Relaxed structures from a DFT study of Ge on In's site at the P core of the 90° Shockley partial in InP (F-43m)

They can include metastable forms and reference structures, such as a clean host or a free molecule. Learned potentials proposed many of the starting structures, and made any amorphous part.

The defect in the dipole's cell (GeIn287P288, charge +1), relaxed in r2SCAN:
576
Lattice="20.4103 -20.5032 0.021 22.9027 20.5032 -0.0398 0 0 16.707" pbc="T T T"
P 16.272 -14.096 0.014
In 18.698 -13.238 0.012
P 11.415 -10.681 0.03
P 18.672 -10.678 0.007
P 21.14 -7.262 0.002
In 8.953 -6.367 0.02
In 23.549 -6.398 -0.002
In 30.692 -6.444 0.015
P 37.692 -3.922 0.005
P 8.854 -3.813 0.018
P 23.709 -3.834 -0.006
In 3.965 -2.979 0.009
In 18.935 -2.986 -0.004
In 1.105 0.426 0.007
In 8.184 0.405 0.036
P 36.868 2.929 -0.001
P 22.068 2.991 -0.014
In 17.373 3.9 -0.009
In 39.293 3.852 -0.018
P 17.438 6.444 0
P 24.594 6.424 -0.009
In 34.302 7.24 0.002
In 19.828 7.283 -0.009
In 27.011 7.274 -0.002
P 12.645 9.788 -0.021
P 19.839 9.835 0
P 27.051 9.832 -0.005
In 15.042 10.613 0.022
In 22.234 10.695 -0.011
In 29.473 10.683 0.012
P 29.442 13.244 -0.011
P 22.182 13.252 -0.015
In 17.391 14.027 -0.001
In 24.587 14.107 -0.019
P 24.453 16.662 -0.035
In 19.641 17.492 -0.025
P 3.529 -0.442 0.069
In 31.832 3.748 0.11
P 31.884 6.329 0.058
P 15.01 13.164 0.071
In 14.549 0.592 0.194
In 33.153 -3.111 0.29
P 33.856 -0.593 0.986
In 12.057 0.593 1.462
P 35.935 -0.603 1.81
P 12.757 -3.721 1.929
In 12.675 -6.299 2.032
P 30.199 -0.419 1.99
In 40.85 0.45 2.044
In 25.406 0.451 1.987
P 11.423 3.037 2.011
In 6.752 3.893 2.033
In 13.784 3.94 2.044
In 9.061 7.276 2.027
P 17.622 -17.507 2.098
In 20.038 -16.646 2.1
P 19.911 -14.093 2.096
P 27.078 -14.062 2.066
In 15.016 -13.288 2.104
In 22.32 -13.238 2.092
P 15.027 -10.706 2.097
P 22.288 -10.68 2.088
P 29.443 -10.682 2.073
In 31.854 -9.911 2.081
In 10.215 -9.766 2.121
In 17.458 -9.832 2.097
In 24.688 -9.815 2.087
P 31.843 -7.368 2.08
P 17.517 -7.264 2.1
P 24.732 -7.255 2.083
P 10.233 -7.181 2.106
In 19.944 -6.406 2.091
In 27.131 -6.407 2.08
P 5.223 -3.817 2.11
P 20.107 -3.844 2.095
P 27.26 -3.835 2.072
In 36.515 -3.126 2.103
In 22.531 -2.966 2.076
In 29.667 -3.029 2.091
In 7.647 -2.915 2.143
In 15.284 -2.928 2.058
P 15.912 -0.441 2.116
P 22.969 -0.426 2.055
In 4.781 0.429 2.134
In 18.284 0.425 2.104
P 4.388 2.975 2.074
P 18.504 2.983 2.079
P 25.697 2.998 2.058
In 35.544 3.667 2.09
In 28.136 3.841 2.069
In 20.893 3.857 2.079
P 35.48 6.271 2.078
P 21.001 6.413 2.082
P 28.235 6.401 2.081
P 13.837 6.475 2.078
In 30.671 7.234 2.139
In 16.242 7.261 2.09
In 23.398 7.285 2.082
P 16.242 9.809 2.112
P 23.434 9.843 2.082
P 30.707 9.813 2.1
In 18.633 10.66 2.091
In 25.844 10.703 2.082
P 18.585 13.214 2.093
P 25.811 13.263 2.074
In 20.972 14.084 2.077
In 28.229 14.127 2.08
P 20.838 16.64 2.062
In 23.227 17.51 2.054
P 22.838 20.056 2.052
In 34.232 -6.581 2.207
P 7.234 -0.378 2.254
P 32.953 2.707 2.274
P 34.188 -4.038 2.367
Ge 32.352 0.376 2.575
P 12.322 -0.419 3.855
In 37.124 0.433 4.04
In 28.879 0.453 4.028
P 30.675 -4.07 4.15
In 11.648 -2.885 4.089
P 26.502 -0.435 4.111
P 39.58 -0.442 4.068
P 14.921 2.973 4.117
P 7.872 3.104 4.143
In 39.296 3.844 4.139
In 10.264 3.936 4.11
P 10.253 6.48 4.117
P 24.437 16.649 4.147
In 19.642 17.518 4.14
P 21.225 -17.519 4.187
In 23.628 -16.66 4.187
P 16.273 -14.105 4.187
P 23.504 -14.105 4.181
In 25.9 -13.251 4.172
In 18.698 -13.245 4.182
P 11.419 -10.693 4.197
P 18.677 -10.686 4.179
P 25.853 -10.696 4.172
In 28.249 -9.872 4.165
In 13.832 -9.773 4.175
In 21.092 -9.829 4.176
P 21.146 -7.27 4.173
P 28.252 -7.324 4.168
P 13.862 -7.189 4.153
In 30.664 -6.604 4.176
In 16.313 -6.366 4.183
In 23.55 -6.4 4.168
In 9.032 -6.237 4.197
P 37.701 -3.901 4.202
P 16.438 -3.803 4.189
P 23.702 -3.841 4.161
P 9.068 -3.632 4.202
In 3.94 -2.99 4.189
In 18.905 -2.964 4.175
In 26.105 -2.981 4.157
P 3.535 -0.448 4.179
P 19.373 -0.433 4.231
In 1.133 0.434 4.157
In 14.719 0.4 4.192
In 21.802 0.439 4.171
P 22.082 2.991 4.161
P 29.323 2.967 4.187
P 36.848 2.966 4.167
In 17.308 3.83 4.16
In 24.492 3.865 4.152
P 31.881 6.307 4.233
P 17.405 6.39 4.177
P 24.611 6.425 4.163
In 34.302 7.225 4.172
In 12.65 7.286 4.165
In 19.798 7.25 4.17
In 27.026 7.29 4.166
P 12.638 9.828 4.169
P 19.825 9.807 4.175
P 27.078 9.856 4.166
In 15.048 10.609 4.21
In 22.22 10.678 4.171
In 29.502 10.731 4.178
P 22.173 13.236 4.166
P 29.511 13.312 4.162
In 17.393 14.042 4.185
In 24.576 14.095 4.161
In 31.812 3.724 4.347
P 15.025 13.153 4.264
In 32.971 -3.142 4.418
In 8.357 0.585 4.383
P 32.33 -0.6 4.94
In 10.845 0.586 5.652
P 30.297 -0.604 5.89
P 27.227 -3.877 6.249
In 29.624 -3.1 6.208
P 36.15 -0.509 6.16
In 40.825 0.435 6.166
In 25.385 0.464 6.227
P 11.428 3.036 6.175
In 20.884 3.843 6.246
In 13.818 3.855 6.221
P 13.831 6.414 6.236
In 9.063 7.274 6.218
P 25.802 13.245 6.247
In 28.219 14.105 6.244
P 20.833 16.652 6.233
In 23.223 17.522 6.233
P 22.849 20.072 6.202
P 17.597 -17.518 6.272
In 20.019 -16.659 6.273
P 19.9 -14.102 6.273
P 27.079 -14.066 6.274
In 15.074 -13.218 6.276
In 22.311 -13.249 6.27
P 15.054 -10.655 6.26
P 22.279 -10.689 6.267
P 29.447 -10.679 6.256
In 31.851 -9.879 6.283
In 10.218 -9.769 6.283
In 17.482 -9.812 6.266
In 24.678 -9.825 6.257
P 17.534 -7.253 6.256
P 24.716 -7.267 6.259
P 31.842 -7.333 6.293
P 10.234 -7.184 6.28
In 19.958 -6.402 6.259
In 27.118 -6.438 6.259
In 12.674 -6.3 6.265
P 5.202 -3.846 6.268
P 20.116 -3.846 6.251
P 12.746 -3.717 6.27
In 36.515 -3.06 6.282
In 22.538 -2.973 6.251
In 7.615 -2.922 6.268
In 15.253 -2.912 6.299
P 6.99 -0.435 6.318
P 22.979 -0.435 6.251
In 4.621 0.423 6.303
In 18.127 0.431 6.304
P 4.378 2.981 6.262
P 18.481 2.978 6.252
P 25.679 3.009 6.251
In 6.754 3.885 6.259
In 28.103 3.874 6.252
In 35.636 3.853 6.292
P 20.997 6.403 6.256
P 28.229 6.425 6.261
P 35.555 6.407 6.263
In 16.226 7.243 6.268
In 23.397 7.271 6.251
In 30.668 7.251 6.3
P 16.239 9.794 6.295
P 23.431 9.83 6.256
P 30.705 9.825 6.268
In 18.631 10.648 6.264
In 25.841 10.687 6.254
P 18.59 13.202 6.265
In 20.971 14.092 6.252
In 34.228 -6.515 6.357
P 15.666 -0.376 6.415
P 33.21 2.941 6.433
P 34.181 -3.958 6.466
In 33.877 0.484 6.768
P 10.575 -0.436 8.031
P 26.667 -0.429 8.244
In 37.365 0.41 8.2
In 29.14 0.463 8.183
In 25.891 -13.203 8.346
P 25.87 -10.652 8.347
In 28.273 -9.822 8.342
P 28.3 -7.264 8.349
P 13.898 -7.228 8.33
In 16.339 -6.393 8.35
In 23.55 -6.397 8.348
P 30.778 -3.857 8.347
P 16.492 -3.84 8.344
P 23.709 -3.834 8.339
In 18.937 -2.984 8.346
In 26.115 -2.959 8.329
In 11.274 -2.904 8.261
P 19.378 -0.451 8.339
P 39.745 -0.454 8.296
In 21.781 0.442 8.318
P 7.93 2.981 8.325
P 22.068 2.992 8.339
P 29.391 2.995 8.304
P 14.999 3.107 8.333
In 10.29 3.892 8.275
In 17.374 3.901 8.346
In 24.478 3.87 8.339
In 39.292 3.858 8.334
P 10.251 6.441 8.299
P 24.598 6.423 8.345
In 12.652 7.247 8.322
In 19.828 7.284 8.347
P 12.644 9.792 8.334
P 27.053 9.833 8.349
In 22.234 10.695 8.346
P 29.444 13.243 8.34
P 22.181 13.252 8.342
In 24.587 14.107 8.336
P 24.452 16.663 8.322
In 19.64 17.493 8.329
P 21.212 -17.522 8.365
In 23.612 -16.659 8.366
P 16.279 -14.089 8.368
P 23.507 -14.099 8.358
In 18.703 -13.235 8.365
P 11.419 -10.664 8.38
P 18.676 -10.675 8.36
In 13.846 -9.795 8.356
In 21.092 -9.821 8.355
P 21.142 -7.26 8.353
In 8.954 -6.367 8.372
In 30.695 -6.43 8.367
P 37.693 -3.932 8.359
P 8.854 -3.813 8.371
In 3.964 -2.98 8.365
P 3.527 -0.443 8.425
In 1.104 0.426 8.368
In 8.184 0.405 8.391
P 36.874 2.94 8.357
P 17.439 6.445 8.356
P 31.886 6.363 8.395
In 27.014 7.276 8.354
In 34.308 7.26 8.355
P 19.839 9.835 8.356
In 15.036 10.63 8.378
In 29.476 10.681 8.359
P 14.999 13.184 8.429
In 17.39 14.021 8.351
In 14.551 0.592 8.549
In 31.865 3.79 8.476
In 33.175 -3.081 8.635
P 33.918 -0.609 9.223
In 12.058 0.594 9.817
P 35.979 -0.624 10.102
P 12.759 -3.717 10.283
P 30.055 -0.496 10.343
In 25.397 0.45 10.333
P 27.078 -14.062 10.419
In 22.317 -13.242 10.446
P 22.283 -10.685 10.441
P 29.444 -10.681 10.426
In 31.853 -9.901 10.435
In 17.466 -9.821 10.45
In 24.682 -9.823 10.44
P 31.84 -7.359 10.436
P 24.719 -7.267 10.436
In 19.947 -6.403 10.443
In 27.116 -6.425 10.433
In 12.677 -6.294 10.385
P 27.226 -3.864 10.421
P 20.107 -3.842 10.445
In 22.531 -2.967 10.423
In 29.617 -3.039 10.433
In 15.287 -2.926 10.411
P 22.961 -0.426 10.402
In 40.837 0.449 10.413
P 4.387 2.975 10.428
P 11.424 3.037 10.365
P 18.506 2.982 10.433
P 25.707 2.996 10.41
In 35.546 3.731 10.442
In 28.154 3.836 10.423
In 6.752 3.894 10.386
In 13.784 3.941 10.398
In 20.894 3.855 10.434
P 35.508 6.323 10.429
P 21.004 6.412 10.437
P 28.242 6.399 10.433
P 13.837 6.477 10.431
In 9.06 7.278 10.38
In 16.24 7.266 10.442
In 23.402 7.283 10.437
P 23.436 9.841 10.436
In 18.631 10.661 10.446
In 25.846 10.703 10.436
P 18.581 13.216 10.45
P 25.812 13.263 10.428
In 20.968 14.086 10.433
In 28.232 14.124 10.434
P 20.833 16.643 10.42
In 23.222 17.512 10.41
P 22.83 20.057 10.412
P 17.617 -17.507 10.453
In 20.032 -16.648 10.455
P 19.909 -14.095 10.45
In 15.033 -13.26 10.458
P 15.038 -10.684 10.45
In 10.218 -9.758 10.474
P 17.521 -7.255 10.453
P 10.235 -7.174 10.459
P 5.223 -3.819 10.464
In 36.508 -3.136 10.453
In 7.648 -2.916 10.498
P 15.916 -0.44 10.47
In 4.778 0.429 10.491
In 18.291 0.424 10.457
In 30.675 7.246 10.487
P 16.239 9.815 10.463
P 30.709 9.823 10.452
In 34.221 -6.543 10.568
P 7.233 -0.378 10.609
P 33.035 2.889 10.608
P 34.162 -4.002 10.75
In 32.353 0.424 10.983
P 12.325 -0.419 12.21
In 11.65 -2.884 12.443
P 39.537 -0.439 12.427
In 28.825 0.438 12.368
In 37.056 0.425 12.372
P 21.222 -17.52 12.542
In 23.625 -16.662 12.541
P 16.272 -14.106 12.539
P 23.501 -14.108 12.535
In 25.897 -13.254 12.526
In 18.696 -13.247 12.537
P 18.675 -10.688 12.533
P 25.85 -10.701 12.526
In 28.246 -9.877 12.519
In 13.837 -9.763 12.529
In 21.089 -9.832 12.53
P 21.139 -7.273 12.527
P 28.245 -7.332 12.522
P 13.865 -7.181 12.507
In 30.655 -6.597 12.53
In 16.316 -6.362 12.537
In 23.542 -6.404 12.521
P 30.641 -4.07 12.503
P 16.441 -3.8 12.543
P 23.686 -3.847 12.514
In 3.939 -2.991 12.543
In 18.909 -2.964 12.529
In 26.085 -2.986 12.504
P 3.53 -0.449 12.535
P 26.45 -0.439 12.475
In 1.125 0.432 12.517
In 14.722 0.4 12.546
In 21.811 0.436 12.529
P 14.921 2.973 12.471
P 22.086 2.988 12.515
P 29.351 2.953 12.531
P 36.84 2.969 12.515
P 7.873 3.103 12.496
In 17.308 3.83 12.512
In 39.285 3.839 12.494
In 10.264 3.937 12.463
In 24.498 3.859 12.503
P 17.406 6.39 12.527
P 24.616 6.42 12.516
P 10.252 6.481 12.47
In 34.31 7.243 12.522
In 12.649 7.288 12.518
In 19.799 7.25 12.523
In 27.031 7.289 12.517
P 12.636 9.83 12.522
P 19.825 9.808 12.529
P 27.08 9.855 12.519
In 22.22 10.679 12.523
In 29.505 10.73 12.535
P 22.173 13.236 12.519
P 29.513 13.31 12.518
In 17.388 14.045 12.542
In 24.575 14.095 12.514
P 24.435 16.65 12.502
In 19.631 17.526 12.494
P 11.423 -10.677 12.553
In 9.034 -6.237 12.552
P 37.693 -3.899 12.558
P 9.069 -3.631 12.556
P 19.38 -0.433 12.586
P 31.879 6.355 12.601
In 15.044 10.616 12.561
P 15.018 13.16 12.615
In 8.359 0.585 12.736
In 31.838 3.782 12.68
In 32.926 -3.128 12.828
P 32.25 -0.638 13.464
In 10.846 0.586 14.005
P 30.173 -0.634 14.276
P 36.089 -0.506 14.535
In 40.794 0.429 14.521
P 11.428 3.037 14.528
P 17.591 -17.521 14.626
In 20.015 -16.663 14.628
P 19.896 -14.106 14.629
P 27.078 -14.067 14.628
In 22.307 -13.253 14.624
In 15.072 -13.22 14.627
P 15.052 -10.656 14.614
P 22.273 -10.694 14.622
P 29.446 -10.68 14.611
In 31.849 -9.881 14.637
In 10.219 -9.769 14.642
In 17.48 -9.813 14.62
In 24.671 -9.833 14.611
P 17.533 -7.255 14.611
P 24.703 -7.277 14.613
P 31.839 -7.335 14.645
P 10.234 -7.184 14.637
In 27.103 -6.455 14.61
In 19.957 -6.403 14.615
In 12.675 -6.3 14.621
P 27.184 -3.898 14.604
P 5.203 -3.847 14.621
P 20.115 -3.847 14.608
P 12.747 -3.717 14.625
In 29.569 -3.126 14.565
In 36.504 -3.056 14.636
In 22.537 -2.975 14.61
In 7.615 -2.922 14.621
P 22.979 -0.437 14.619
In 25.386 0.461 14.604
P 4.379 2.981 14.615
P 18.482 2.978 14.605
P 25.685 3.006 14.605
In 20.885 3.841 14.598
In 6.754 3.885 14.612
In 13.818 3.855 14.573
In 28.111 3.87 14.581
In 35.634 3.851 14.639
P 13.832 6.413 14.587
P 20.997 6.402 14.608
P 28.229 6.423 14.615
P 35.553 6.405 14.614
In 16.227 7.241 14.618
In 9.062 7.273 14.572
In 23.398 7.27 14.601
P 16.241 9.791 14.641
P 23.432 9.829 14.608
P 30.705 9.829 14.633
In 18.631 10.65 14.617
In 25.842 10.686 14.606
P 18.589 13.205 14.619
P 25.802 13.244 14.599
In 20.97 14.094 14.603
In 28.219 14.104 14.598
P 20.829 16.655 14.583
In 23.22 17.524 14.586
P 22.829 20.073 14.559
In 34.228 -6.527 14.719
In 15.255 -2.912 14.654
P 6.991 -0.435 14.67
In 4.623 0.423 14.654
In 18.131 0.431 14.659
In 30.664 7.256 14.672
P 34.18 -3.972 14.839
P 15.669 -0.376 14.77
P 33.208 2.948 14.791
In 33.808 0.48 15.167
P 10.574 -0.437 16.383
In 29.171 0.458 16.502
In 11.274 -2.904 16.615
P 26.693 -0.431 16.624
In 37.321 0.398 16.569
In 10.29 3.891 16.628
P 21.214 -17.523 16.716
In 23.614 -16.659 16.718
P 23.506 -14.1 16.712
In 25.891 -13.204 16.7
P 25.868 -10.653 16.701
In 13.841 -9.805 16.711
In 21.089 -9.823 16.71
In 28.271 -9.825 16.696
P 28.296 -7.266 16.702
P 13.896 -7.236 16.685
In 16.337 -6.397 16.705
P 30.762 -3.865 16.695
P 16.491 -3.844 16.699
In 26.114 -2.957 16.692
P 19.377 -0.452 16.697
P 39.711 -0.457 16.658
In 21.779 0.442 16.681
P 7.929 2.98 16.678
P 29.364 2.991 16.657
P 14.999 3.106 16.686
In 24.477 3.872 16.688
P 10.25 6.439 16.653
In 12.652 7.243 16.675
